{"formula": "O vacancy holding one H in amorphous In-W oxide (In:W = 14:1)", "case": "mean value over the sites", "xc": "DD-PBE0", "remark": "a learned potential made the glass; not checked against measurements; leaves out levels buried in the valence band, so may be too shallow; some of its traps are shallow in r2SCAN, and may ionise in a larger cell", "occupied Kohn–Sham defect level relative to the CBM, q = -1 [eV]": -1.15}
{"formula": "HfSiO4", "sg": "I41/amd", "case": "Co on Hf's site, charge 0, spin 5/2, about Cs symmetry, nucleus: O with 1 Si at 1.62 Å, 1 Co at 2.10 Å and 1 Hf at 2.10 Å, 2.1 Å from the atom with the most spin, mean of 2 alike", "xc": "PBEsol on HSE06 geometries", "¹⁷O Fermi contact term [MHz]": -9.87, "A_dip(¹⁷O) (A∥ = A_iso + 2A_dip) [MHz]": -5.44, "eQV_zz/h at the ¹⁷O nucleus [MHz]": 3.47, "atomic spin population (Voronoi partitioning) [electrons]": 0.175}